We ran r2SCAN+D4 on Bi2AlS4Br [C2/m] and found that its bulk modulus B_0 is 35 GPa.